Computed values

r²SCAN+U+rVV10 gives KTiBr₃ (space group #1) a bulk modulus K of 16 GPa.
r2SCAN meta-GGA predicts that Tm₂CdGe₂ (space group #127) has a thulium 5d density of states at the Fermi energy per eV per thulium atom of 0.46, a cadmium 4d density of states at the Fermi energy per eV per cadmium atom of 0.013, a germanium 4s density of states at the Fermi energy per eV per germanium atom of 0.004 and a germanium 4p density of states at the Fermi energy per eV per germanium atom of 0.14.
r²SCAN+rVV10 predicts that C₃₂H₂₂Cl₂N₂O₄Pd (space group #2) has a magnitude of e²qQ/h at the Cl site of 38.5 MHz and a Cl NQR frequency ν_NQR (highest line) of 19.3 MHz.
r²SCAN+rVV10 predicts that BaSrMgP₂ (space group #36) has a principal component of the electric field gradient at the barium site of 11.2 ×10²¹ V/m², an asymmetry parameter η of the Ba EFG tensor of 0.62, a magnitude of e²qQ/h at the Ba site of 63.7 MHz, a Ba NQR frequency ν_NQR (highest line) of 33.8 MHz, a principal component of the electric field gradient at the strontium site of 5.01 ×10²¹ V/m² and an asymmetry parameter η of the Sr EFG tensor of 0.07.
r2SCAN meta-GGA predicts that Ti₃MnCo₂ (space group #123) has a volume of 13.2 A^3/atom.
r2SCAN meta-GGA predicts that Ti₃C₂ (space group #70) has an absorptive part of the interband relative permittivity at 3 eV of 13 and an absorptive part of the interband relative permittivity at 5 eV of 9.3.
r²SCAN+rVV10 gives CaY₅Bi₆ (space group #12) a bulk modulus K of 56 GPa.
r²SCAN+rVV10 shifted to the HSE06 gap predicts that (NH₃OH)₃PO₄ (space group #161) has a refractive index at 589 nm (E ⊥ c) of 1.57 and a real part of the refractive index for E ∥ c at 589 nm of 1.55.